{"formula": "Cs3 F7 Os1", "sg": "P4/mbm", "xc": "DFT-r2SCAN", "field gradient Vzz (Os) [×10²¹ V/m²]": 46.8, "field gradient's asymmetry (Os)": 0.11, "quadrupole coupling size (Os) [MHz]": 974, "highest NQR line (Os) [MHz]": 488}
{"formula": "Gd1 Pt2 Sn1", "sg": "P6₃/mmc", "xc": "DFT-r2SCAN", "field gradient Vzz (Pt) [×10²¹ V/m²]": -7.20, "field gradient's asymmetry (Pt)": 0.00}
{"formula": "Ge2 Ir3 Y1", "sg": "P6/mmm", "xc": "DFT-r2SCAN", "field gradient Vzz (Ir) [×10²¹ V/m²]": 11.7, "field gradient's asymmetry (Ir)": 0.65, "quadrupole coupling size (Ir) [MHz]": 231, "highest NQR line (Ir) [MHz]": 124}
{"formula": "Au1 Mg5 Rh4", "sg": "P4/mmm", "xc": "DFT-r2SCAN", "field gradient Vzz (Au) [×10²¹ V/m²]": -16.7, "field gradient's asymmetry (Au)": 0.00, "quadrupole coupling size (Au) [MHz]": 221, "highest NQR line (Au) [MHz]": 110}
{"formula": "Au1 Sb3 Se3", "sg": "P2₁/m", "xc": "r2SCAN+rVV10", "field gradient Vzz (Au) [×10²¹ V/m²]": -10.1, "field gradient's asymmetry (Au)": 0.47, "quadrupole coupling size (Au) [MHz]": 133, "highest NQR line (Au) [MHz]": 69.2}
{"formula": "Al9 Pt4 Y11", "sg": "Cmmm", "xc": "DFT-r2SCAN", "field gradient Vzz (Pt) [×10²¹ V/m²]": 40.8, "field gradient's asymmetry (Pt)": 0.55}
{"formula": "La2 Pt1 Si3", "sg": "Fmmm", "xc": "DFT-r2SCAN", "field gradient Vzz (Pt) [×10²¹ V/m²]": 29.3, "field gradient's asymmetry (Pt)": 0.00}
{"formula": "Al6 Au1 Ba2 Pd1", "sg": "R3̄m", "xc": "DFT-r2SCAN", "field gradient Vzz (Pd) [×10²¹ V/m²]": -1.29}